formula  symmetry  case  method  remark  result
Al  Ia-3  -  r²SCAN  -  average DOS within approximately ±0.2 eV of the Fermi level 0.637 states/eV per atom
HfTaS2Se2  -  atomically thin sheet, +4.8% biaxial strain in its plane  LDA  -  average DOS within approximately ±0.2 eV of the Fermi level 0.438 states/eV per atom; E_strained − E_unstrained 48.16 meV per atom; avg. in-plane σ2D (tension > 0) 4.124 N/m
Sc4ZrN5  I4/m  +1% biaxial strain in the (100) plane  WC  -  average DOS within approximately ±0.2 eV of the Fermi level 0.148 states/eV per atom
Ba2Pd3O5  Cmmm, orthorhombic  at 10 GPa  r²SCAN  -  average DOS within approximately ±0.2 eV of the Fermi level 0.493 states/eV per atom
W2Co3Al  P4/mmm  -  PBEsol  -  average DOS within approximately ±0.2 eV of the Fermi level 0.502 states/eV per atom
TiNbCo6  Fm-3m, cubic  -  HSE06  -  average DOS within approximately ±0.2 eV of the Fermi level 0.217 states/eV per atom
Ti6CoAu  I4/mmm, tetragonal  -  r2SCAN-L  -  average DOS within approximately ±0.2 eV of the Fermi level 1.168 states/eV per atom
Co2NiIn  P4/mmm, tetragonal  -  r²SCAN  -  average DOS within approximately ±0.2 eV of the Fermi level 0.731 states/eV per atom; mean carrier speed at the Fermi energy 2.691 10⁵ m/s; electron spin polarization in an energy window around EF -42.70 %; maximum site-projected spin moment 1.853 μB
Mg2Hg2S3Te  Pmmm, orthorhombic  -  LDA  -  average DOS within approximately ±0.2 eV of the Fermi level 0.167 states/eV per atom
MgMn2PbO6  R3, rhombohedral  -  MVS  -  average DOS within approximately ±0.2 eV of the Fermi level 0.279 states/eV per atom; electron spin polarization in an energy window around EF 24.65 %; maximum site-projected spin moment 3.483 μB
NbSnAs  P4/nmm, tetragonal  -  r²SCAN  -  average DOS within approximately ±0.2 eV of the Fermi level 0.346 states/eV per atom
TiTaRe2Mo2  Imm2, orthorhombic  at 10 GPa  LDA  -  average DOS within approximately ±0.2 eV of the Fermi level 1.101 states/eV per atom
NbWMoS6  P3m1, trigonal  -1.5% uniaxial strain along [11-20]  rVV10  -  average DOS within approximately ±0.2 eV of the Fermi level 0.312 states/eV per atom; E_strained − E_unstrained 2.460 meV per atom; uniaxial normal stress (compression negative) -2.832 GPa
PuNTe  P4/nmm, tetragonal  -  LDA  -  average DOS within approximately ±0.2 eV of the Fermi level 1.825 states/eV per atom; electron spin polarization in an energy window around EF 79.90 %; maximum site-projected spin moment 3.284 μB
Pd7Tl  Fm-3m, cubic  on the lattice of Pd7Al  HSE06  -  average DOS within approximately ±0.2 eV of the Fermi level 0.914 states/eV per atom
Ba2CaAu  Pmmn, orthorhombic  -  LAK  -  average DOS within approximately ±0.2 eV of the Fermi level 1.149 states/eV per atom
Ti3Mo4  I4/mmm, tetragonal  at 10 GPa  r2SCAN+SOC  -  average DOS within approximately ±0.2 eV of the Fermi level 0.975 states/eV per atom
KCu4S3  P4/mmm, tetragonal  +1% biaxial strain in the (001) plane  MS-PBEl  -  average DOS within approximately ±0.2 eV of the Fermi level 0.509 states/eV per atom
LaW2SiGeC  P4mm, tetragonal  on the lattice of LaCr2SiGeC  r²SCAN  -  average DOS within approximately ±0.2 eV of the Fermi level 0.471 states/eV per atom; polycrystalline shear modulus in the Voigt-Reuss-Hill approximation 133.6 GPa; VRH Young's modulus 339.5 GPa; C11 523.1 GPa; C12 145.6 GPa; C13 160.1 GPa
VClBr3  Pmn2_1, orthorhombic  at 2 GPa  r2SCAN+D3(BJ)  doubtful: the run may have ended in a false, metastable or unconverged electronic or spin state  average DOS within approximately ±0.2 eV of the Fermi level 0.834 states/eV per atom; maximum site-projected spin moment 1.133 μB
Hf3Ge2  P4/mbm  -1.2% biaxial strain in the (001) plane  HSEsol+SOC  -  average DOS within approximately ±0.2 eV of the Fermi level 0.475 states/eV per atom
VW2Si6  Immm, orthorhombic  +0.8% uniaxial strain along [100]  r²SCAN  -  average DOS within approximately ±0.2 eV of the Fermi level 0.284 states/eV per atom; E_strained − E_unstrained 0.697 meV per atom; uniaxial normal stress (compression negative) 2.211 GPa
Cs2TcF6  P-3m1, trigonal  +2.25% shear strain between [1-100] and [0001]  r2SCAN-L  doubtful: the average over energy may be far from the value at the Fermi level itself, and can even change the other way  average DOS within approximately ±0.2 eV of the Fermi level 1.829 states/eV per atom
Ni3Sn4  C2/m, monoclinic  +1.5% shear strain between [001] and [010]  PBEsol  -  average DOS within approximately ±0.2 eV of the Fermi level 0.403 states/eV per atom; E_strained − E_unstrained 0.753 meV per atom; shear stress 0.931 GPa